Simulation summary

Compound & Space group & Functional & Result \\
\hline
monoclinic Zr$_2$Li$_7$O$_9$ & Cm & r²SCAN+rVV10 & heat of formation -2.48 eV per atom \\
cubic BiWNb$_6$ & F4$_1$32 & r2SCAN & cell volume per atom 18.6 Å³ per atom \\